Simulation summary

With DD-PBE0 on HSE06 geometries, we obtain for C on Si's site next to Zn on Si's site in diamond cubic Si (Fd-3m) (charge -1, spin 1/2, about Cs symmetry, nucleus: Si with 4 Si at 2.36 to 2.38 Å, 2.37 Å from the atom with the most spin, mean of 2 alike) (remark: the isotropic part lacks core polarization) a ²⁹Si Fermi contact term of -17.6 MHz and a ²⁹Si anisotropic hyperfine parameter b (with A∥ = a + 2b) of -5.55 MHz.
Calculations on polar orthorhombic (space group No. 29) Hf0.5Zr0.5O2 co-substituted with Gd (6.25% of cation sites) and Ti (3.12% of cation sites) plus compensating O-site vacancies (1.56% of O sites) (zero stress, single Zr15Hf14Gd2TiO63 SQS, homogeneous polarization switching via Pbcm, O ions crossing the cation planes) with DFT-r2SCAN (remark: not checked against measurements) yield a transition-state energy for polarization switching, relative to the initial polar state of 146.2 meV per formula unit, a ΔE between final and initial polarization states, E_final − E_initial, with dopants kept on their original sites of 9.8 meV per formula unit and a Ps along c (ΔP/2) of 68.7 μC cm⁻².
With DFT-HSE06, we obtain for an In atom (bonded to 6 O at 2.13 to 2.31 Å; 6.2 Å into the amorphous InGaZn4O7 from the interface) in a stack of amorphous Al2O3 on an amorphous InGaZn4O7 substrate (remark: one small model of the interface) an IAO-derived net atomic charge q(In) in the ground state of 1.06 e.
Calculations on the reaction IrCp(CO)2(g) + Al(CH3)3(g) + H2(g) → IrAl(s) + CpH(g) + 1/3 C2H2(g) + 2 CO(g) + 7/3 CH4(g) with r2SCAN+rVV10//rev-vdW-DF2 (remark: this method missed its lab check, putting depositions too far uphill) yield an electronic energy change of the reaction, ΔE of -1.30 eV, a ΔG_rxn (200 °C, each gas at 1 bar) of -2.73 eV, a ΔG_rxn (300 °C, each gas at 1 bar) of -3.03 eV and a ΔG_rxn (400 °C, each gas at 1 bar) of -3.32 eV.
With ωB97X-D3(BJ), we obtain for gaseous Mo(O)Me⁻ (triplet, anion of: methyloxomolybdenum) (remark: a ground state's spin is unsure) a Mo–O distance of 1.688 Å, a Mo–C distance of 2.152 Å and a C–Mo–O valence angle of 125 degrees.
Calculations on the reaction N-H* + Hf(NMe2)4 → N-Hf(NMe2)3* + HNMe2 (first ligand exchange) on amorphous Si3N4 with 4.3 NH2 and 4.3 NH per nm² (lateral cell area of 1.16 nm²) with r2SCAN+rVV10 (remark: its edge-sharing tetrahedra may be unusually reactive; one patch of a glass that a learned potential made) yield a d(Hf-N) of the new bond, product of 2.05 Å.
With r2SCAN+rVV10, we obtain for the reaction HF(g) → HF(surface, split or whole) on initially bare monoclinic ZrO2 (-111) surface at a HF coverage of 5.3 nm⁻² (A = 1.33 nm² per surface cell) (remark: not checked against measurements; a rebuilt layer, which a real surface needn't reach) a cumulative average reaction energy up to this coverage, starting from zero of -1.90 eV and a coverage-averaged reaction energy, 3.0 nm⁻² → this coverage of -1.75 eV.
Calculations on SiH2Cl* → SiH2* + Cl* on Rh(211) with r2SCAN+rVV10//rev-vdW-DF2 (remark: not checked against measurements; a bond is so stretched that an adsorbate may be little more than its pieces; the slab's lower magnetic state isn't used) yield a ΔrE for separately adsorbed species of -0.72 eV.
Calculations on a C atom (in C2H6N; bonded to 3 H and N; one of 2 alike) of reacted W(NtBu)2(NMe2)2 (split into C10H24N3W (on Ru) and C2H6N (on Ru)) on bare (0001)-oriented ruthenium surface (adsorbate coverage of 0.63 per nm²) with r2SCAN ΔSCF on r2SCAN+rVV10 geometries (remark: not checked against measurements; other products may be lower) yield a core-level C 1s binding-energy shift (relative to C bonded to 3 H and N in gaseous W(NtBu)2(NMe2)2, after adding the adsorbate-free surface's work function) of -0.78 eV, an initial-state part of the C 1s shift (relative to C bonded to 3 H and N in gaseous W(NtBu)2(NMe2)2, after adding the adsorbate-free surface's work function) of 1.77 eV and a final-state (screening) part of the C 1s shift (relative to C bonded to 3 H and N in gaseous W(NtBu)2(NMe2)2, after adding the adsorbate-free surface's work function) of -2.55 eV.
With DFT (LDA), we obtain for a bilayer of WSSe (Se-W-S from the bottom) on MoSSe (S-Mo-Se from the bottom) in AbA AbA stacking (stacking written from the bottom layer up, anion sites capitalized, lattice mismatch fully accommodated by strain) (remark: not checked against measurements) an energy difference ΔE with respect to the AbA BcB stacking order of 62.10 meV per unit cell, a van der Waals gap (distance between facing atomic planes) of 3.823 Å and a change in electrostatic potential from the bottom vacuum to the top vacuum of 36.2 mV.
With DFT-PBEsol, we obtain for Ag adatom on Ag(1 ML)/Pt(111), pseudomorphic (remark: the same calculation in r2SCAN+rVV10 missed its lab check on metal adatoms; the added element's arrangement is assumed) a ΔE_ads from the free atom (negative = exothermic) of -2.486 eV.
With r2SCAN-D4//ωB97X-D3(BJ), we obtain for the gas-phase dissociative electron attachment e⁻ + GeCl3(OiPr) → GeCl3 + OiPr⁻ (remark: not checked against measurements) a 0 K thermochemical threshold energy of 1.78 eV.
Calculations on the splitting of cyclo[CH(SiCl3)CHCHCHCH] into cyclo[CH(SiCl2)CHCHCHCH] and atomic chlorine on silicon-terminated MnP-type RhSi(011) (all species adsorbed, axes b < a < c) with optB88-vdW//rev-vdW-DF2 (remark: the same calculation in rev-vdW-DF2 missed its lab check) yield a forward barrier Ea,fwd, referenced to the adsorbed reactant of 1.19 eV and a transition-state energy relative to the gas-phase reactant of -0.56 eV.
With DFT-r2SCAN, we obtain for TaN (P-6m2) (WC-type structure, in tension along [2-1-10], other stresses relaxed) a lateral strain ε_lat normal to the plane containing the load axis and [0001] at 1% longitudinal tensile strain of -0.3 %, a lateral strain ε_lat normal to the plane containing the load axis and [0001] at 2.5% longitudinal tensile strain of -0.7 %, a lateral strain ε_lat normal to the plane containing the load axis and [0001] at 5% longitudinal tensile strain of -1.3 %, a lateral strain ε_lat normal to the plane containing the load axis and [0001] at 7.5% longitudinal tensile strain of -1.9 %, a lateral strain ε_lat normal to the plane containing the load axis and [0001] at 10% longitudinal tensile strain of -2.6 % and a lateral strain ε_lat normal to the plane containing the load axis and [0001] at 12.5% longitudinal tensile strain of -3.2 %.
Calculations on the Σ49 (9-14)[11-2] symmetric tilt grain boundary in bcc Mo with LAK + Landauer transport (remark: the same calculation in r2SCAN missed its lab check) yield a resistance-area product of 0.901 fΩ m², an average electron reflection coefficient of 51.4 % and an area-normalised Landauer conductance, G/A of 0.5705 ×10¹⁵ S/m².
Calculations on an Zr adatom on suspended graphene with a double vacancy in which 4 of the edge carbons are substituted by N (where the atom settles on the sheet) with r2SCAN+rVV10 (remark: this method missed its lab check) yield an out-of-plane distance from the center plane of the sheet of 0.92 Å.